Computed values

[HSE06 hybrid DFT] hexagonal SnV [P6/mmm], (10-11) facet, 7.6 Å thick: work function Φ = 4.4 eV
[DFT (PBEsol)] Ti2WCo3Ge3 [Amm2], (010) surface, 20.9 Å film: work function Φ = 4.0 eV
[r2SCAN meta-GGA] TaNb2O6 [P42/mnm], (001) surface, 13.1 Å film: work function Φ = 3.2 eV
[DFT (PBEsol)] trigonal Zn₂Rh₃Zr [P-3m1], (10-10) facet, 3.8 Å thick: work function Φ = 4.1 eV
[DFT (PBEsol)] SnAuPdSb, (11-20) slab, approximately 8 Å thick, with In on the outermost Sn sites: work function Φ = 4.5 eV
[optB88-vdW] Al₆PdLa₂, (10-10) slab, ca. 10 Å thick, in the ordered crystal's own setting, outermost Al sites occupied by In: work function Φ = 3.1 eV
[DFT (PBEsol)] tetragonal Rh₂W [I4₁/amd], (001) facet, 5.7 Å thick: work function Φ = 5.0 eV
[HSE06 hybrid DFT] rhombohedral Bi₂AuSb [R-3m], (11-20) facet, 10.7 Å thick: work function Φ = 4.4 eV